According to r2SCAN meta-GGA, trigonal BaTi(AsO4)2 in No. 147 has a first-order pressure coefficient of the electronic gap of -4.1 meV/GPa, a computed bandgap volume deformation potential α_V of 0.18 eV, a computed direct-gap volume deformation potential a_V of 0.05 eV and a bulk modulus B of 44.6 GPa. At the r²SCAN+rVV10 level, rhombohedral francium potassium silver phosphide FrK2Ag3P2 in No. 166 shows a closest Ag–P contact distance of 2.45 Å, a closest K–P contact distance of 3.36 Å and a closest Fr–K contact distance of 3.80 Å. According to HSE06 hybrid DFT, orthorhombic LiNH2SO3 in No. 29 has a computed minimum direct band gap of 7.50 eV and a computed electronic band gap E_g with SOC included of 7.46 eV. According to r²SCAN+U, Ba2SmMoO6 in P-1 has a Néel temperature excluding 4f moments of 31 K, a mean-field transition temperature T_MF without 4f moments of 55 K, a Curie–Weiss temperature excluding 4f moments of -52 K, a spin-wave bandwidth of 30 meV and a maximum magnon velocity of 19 km s⁻¹. At the r²SCAN+rVV10 level, rhombohedral bismuth gallium oxide BiGaO3 in No. 148 shows an EFG V_zz (Bi) of -47.6 ×10²¹ V/m², a Bi-site field-gradient asymmetry parameter of 0.00, an abs(C_Q) for Bi of 485 MHz, a highest-frequency Bi NQR line of 80.9 MHz, an EFG V_zz (Ga) of 1.16 ×10²¹ V/m² and a Ga-site field-gradient asymmetry parameter of 0.00. According to r²SCAN+rVV10, trigonal cerium gallium bromide CeGaBr in No. 164 has a formation energy per atom of -1.4 eV atom⁻¹. At the r²SCAN+rVV10 level, C8H12N2O2 in P21/c shows a mean Bader basin volume V_Bader of C of 8.8 Å^3, a mean Bader basin volume V_Bader of H of 5.8 Å^3, a mean Bader basin volume V_Bader of O of 15.2 Å^3 and a mean Bader basin volume V_Bader of N of 8.7 Å^3. At the r2SCAN meta-GGA level, orthorhombic Er-Pd-In compound Er5Pd2In4 in No. 55 shows a formation energy per atom of -0.8 eV atom⁻¹.